Rb2NaRhCl6 (P-3m1), (10-10) surface, 12.0 Å film | DFT (r2SCAN) | surface formation energy: 0.13 J/m2
TaIrCo intermetallic (P6₃/mmc), (10-10) face, 11.0-Å-thick slab | DFT (r2SCAN) | surface formation energy: 2.70 J/m2
TaPt (P4/mmm), (110) surface, 13.8 Å film | hybrid DFT (HSE06) (remark: doubtful: it includes the strain energy of another functional's geometry) | surface formation energy: 2.86 J/m2
(11-20) CdHg₃S₂Te₂ surface (R3m), 4.4-Å-thick slab | DFT (r2SCAN) | surface formation energy: 0.13 J/m2
PtAuSn₄ intermetallic (P4/mmm), (101) face, 15.2-Å-thick slab | DFT (r2SCAN) | surface formation energy: 0.45 J/m2
(11-20) Ta₃TiC₂Sn₂ surface (P3m1), 4.8-Å-thick slab | DFT (r2SCAN) | surface formation energy: 2.05 J/m2
PtAu (Cmmm), (100) surface, 9.7 Å film | PET-MAD-S 1.6 (machine-learned potential) | surface formation energy: 1.86 J/m2
MgSO4 (I-4), (100) surface, 13.1 Å film | MS-PBEl (remark: doubtful: it includes the strain energy of another functional's geometry) | surface formation energy: 0.42 J/m2